DFT results

OH-terminated α-cristobalite SiO₂(101) bearing 4.9 single Si–OH groups per square nanometer, N atom (in C7H13HfN2; bonded to 2 C and Hf; accepting an H bond from O) of the adsorbed product of the step O-Hf(C5H5)(NMe2)2* + NH3 → O-Hf(C5H5)(NH2)(NMe2)* + HNMe2 (earlier: HfCp(NMe2)3 binds at O-H and loses NMe2 as HNMe2), coverage 0.61 per nm² by PBEsol ΔSCF on r²SCAN+rVV10 geometries (remark: not checked against measurements; the product may have lower forms) => core-level N 1s binding-energy shift (relative to N bonded to 2 C and Hf in gaseous HfCp(NMe2)3, a mean over 3 such atoms) 0.65 eV
Si3N4 on the polar faces of Al0.25Ga0.75N, N atom (bonded to 4 Si at 1.78 to 1.95 Å; 3.5 Å from the defect's centre; 3.5 Å into the amorphous Si3N4 from the interface at the metal face (0001) of Al0.25Ga0.75N) at an N vacancy (charge +3; 5.3 Å into the amorphous Si3N4 from the interface at the N face (000-1) of Al0.25Ga0.75N) in a stack by HSE06 ΔSCF (remark: atoms' shifts narrowly missed their lab check; one small model of the interface; includes a wider rearrangement of the stack; atoms move off their sites; includes this model's interface dipole) => core-level N 1s binding-energy shift (relative to the mean line inside the Al0.25Ga0.75N without the defect) 2.50 eV
bare W(110), N atom (bonded to C and N, and to 2 W of the surface) of intact adsorbed benzotriazole, coverage 0.88 per nm² by PBEsol ΔSCF on r²SCAN+rVV10 geometries (remark: not checked against measurements) => core-level N 1s binding-energy shift (relative to N bonded to N and C in gaseous benzotriazole, after adding the adsorbate-free surface's work function) -0.55 eV
β-Si₃N₄(0001) (6.0 NH₂/nm², 6.0 NH/nm²), N atom (in H5N2Si; bonded to H, N and Si; accepting an H bond from N) of the adsorbed product of the step N-SiH2Cl* + N2H4 → N-SiH2(NHNH2)* + HCl (earlier: SiH2Cl2 binds at N-H and loses Cl as HCl), coverage 0.67 per nm² by HSE06 ΔSCF on r²SCAN+rVV10 geometries (remark: not checked against measurements; the product may have lower forms) => core-level N 1s binding-energy shift (relative to N bonded to 2 H and N in gaseous N2H4) -2.48 eV
4H-SiC, complex formed by C-site N and Si-site Ti (N_C–Ti_Si), 4H polytype, charge +1, on the C site with 4 Si at 1.88 to 1.90 Å and the Si site with 4 C at 1.88 to 1.89 Å, atom: N with 3 Si at 1.86 to 1.87 Å and 1 Ti at 2.03 Å, part of the defect by r²SCAN ΔSCF (remark: such values missed their lab check) => core-level N 1s binding-energy shift (relative to N on C's site at charge +1) -0.50 eV, initial-state part of the N 1s shift (relative to N on C's site at charge +1) -0.53 eV, final-state (screening) part of the N 1s shift (relative to N on C's site at charge +1) 0.03 eV
bare AlN (101̄0) substrate, N atom (bonded to 2 C and Hf) of intact adsorbed Hf(NMe2)4, coverage 0.59 per nm² by r²SCAN ΔSCF on r²SCAN+rVV10 geometries (remark: not checked against measurements; partly dissociated, with a bond stretched by over 18%) => core-level N 1s binding-energy shift (relative to N bonded to 2 C and Hf in gaseous Hf(NMe2)4) 0.12 eV, initial-state part of the N 1s shift (relative to N bonded to 2 C and Hf in gaseous Hf(NMe2)4) 1.11 eV, final-state (screening) part of the N 1s shift (relative to N bonded to 2 C and Hf in gaseous Hf(NMe2)4) -0.99 eV
bare Si(100), with buckled dimers (p(2×2)), N atom (in C8H21N2Si; bonded to H, C and Si) of reacted SiH2(NHtBu)2 (split into C8H21N2Si (on Si) and H (on Si)), coverage 0.42 per nm² by HSE06 ΔSCF on r²SCAN+rVV10 geometries (remark: not checked against measurements; other products may be lower) => core-level N 1s binding-energy shift (relative to N bonded to H, C and Si in gaseous SiH2(NHtBu)2) 0.30 eV
hydroxylated (1̄11) surface of monoclinic ZrO₂ with 4.5 bridging OH groups per nm², N atom (in C12H29N3Ta; bonded to C and Ta, and to Zr of the surface) of the adsorbed product of the step O-H* + Ta(NtBu)(NEt2)3 → O-Ta(NtBu)(NEt2)2* + HNEt2, coverage 0.75 per nm² by PBEsol ΔSCF on r²SCAN+rVV10 geometries (remark: not checked against measurements; the product may have lower forms) => core-level N 1s binding-energy shift (relative to N bonded to C and Ta in gaseous Ta(NtBu)(NEt2)3) -0.63 eV
adsorbate-free (100) surface of Si₀.₅Ge₀.₅ with p(2×2)-ordered tilted dimers, N atom (bonded to 2 C and Hf, and to Si of the surface; one of 2 alike) of intact adsorbed Hf(NMe2)4, coverage 0.82 per nm² by PBEsol ΔSCF on r²SCAN+rVV10 geometries (remark: not checked against measurements; one random arrangement of the alloy; a bond of the surface opens) => core-level N 1s binding-energy shift (relative to N bonded to 2 C and Hf in gaseous Hf(NMe2)4) 1.15 eV
hydroxylated m-HfO₂(1̄11) with 2.3 terminal OH, 2.3 bridging OH and 2.3 H₂O per nm², N atom (in C9H17N2Zr; bonded to 2 C and Zr; N-C 1.44 Å, N-Zr 2.08 Å) of the adsorbed product of the step O-H* + ZrCp(NMe2)3 → O-Zr(C5H5)(NMe2)2* + HNMe2, coverage 0.76 per nm² by PBEsol ΔSCF on r²SCAN+rVV10 geometries (remark: not checked against measurements; the product may have lower forms) => core-level N 1s binding-energy shift (relative to N bonded to 2 C and Zr in gaseous ZrCp(NMe2)3, a mean over 3 such atoms) -0.51 eV
fully strained Al₀.₂₅Ga₀.₇₅N on (0001) GaN, N atom (bonded to 1 H at 1.00 Å and 3 Ga at 1.95 Å; bonded to the added H; 6.4 Å into the GaN from the interface at the N face (000-1) of GaN) at interstitial H (charge +1; 5.4 Å into the GaN from the interface at the N face (000-1) of GaN) in a stack by PBEsol ΔSCF on HSE06 geometries (remark: atoms' shifts narrowly missed their lab check; one small model of the interface; the alloy is an ordered stand-in) => core-level N 1s binding-energy shift (relative to the mean line inside the GaN without the defect) 1.09 eV, final-state (screening) part of the N 1s shift (relative to the mean line inside the GaN without the defect) 0.38 eV
bare Ir(111) slab, N atom (in C2CoNO3; bonded to O and Co, and to Ir of the surface) of reacted Co(CO)3(NO) (split into C2CoNO3 (on Ir) and CO (on Ir)), coverage 0.98 per nm² by RPBE ΔSCF on r²SCAN+rVV10 geometries (remark: not checked against measurements; other products may be lower) => core-level N 1s binding-energy shift (relative to N bonded to O and Co in gaseous Co(CO)3(NO), after adding the adsorbate-free surface's work function) -2.70 eV